First-principles data

ordered AlAs$_{0.25}$Sb$_{0.75}$ (Cm, No. 8), (010) plane strained biaxially by +1.5% by DFT (PBE) => m$_e$* 0.08 m0
Pb$_2$ZrSnO$_6$ (P4mm, No. 99) by DFT (PBEsol) => lowest zone-centre optic mode frequency (negative when imaginary) -63.97 cm-1